AuInSe2 (R3m, No. 160), neutral Au on the In site (Au_In), 28-atom supercell by PBE -> DOS within ~0.4 eV of E_F 0.206 states/eV per atom
hcp Ni by WC -> magnetic moment per atom 0.62 μ_B/atom; vs measured: Ni (fcc, Fm-3m): saturation moment per atom 0.6 μB
In5GaSe6 (Cm, No. 8) by PET-MAD-S 1.6+D3(BJ) (machine-learned potential) -> B_0 30 GPa
BeGePAs(11-20) (R3m, No. 160), d_slab = 5.6 Å by PBEsol -> surface energy σ 0.92 J/m²
LaSiGeTaO8 (I-4m2, No. 119) by MACE-MPA-0 (machine-learned potential) -> Voigt–Reuss–Hill shear modulus 45.88 GPa, polycrystalline Young's modulus (Hill) 125.7 GPa, C11 262.0 GPa, C12 56.77 GPa, C13 113.0 GPa, C33 437.9 GPa
PtPdGe2 (P2_1, No. 4), neutral Pt on the Ge site (Pt_Ge) (7-fold site), 32-atom host supercell, chemical potentials taken from the elemental phases by PBEsol -> formation energy 0.25 eV
SnMoS4 (P-6m2, No. 187), neutral Mo vacancy defect (Vac_Mo), 24-atom host supercell, chemical potentials taken from the elemental phases by MACE-MPA-0 (machine-learned potential) (remark: doubtful: it includes the strain energy of another functional's geometry) -> formation energy 4.89 eV
WMo2CrN4 (P-3m1) by LDA -> cell parameter a 2.799 Å, cell length c 10.96 Å, density 10.81 g/cm^3, mean nearest-neighbour (NN) spacing 2.102 Å, shortest interatomic distance 2.044 Å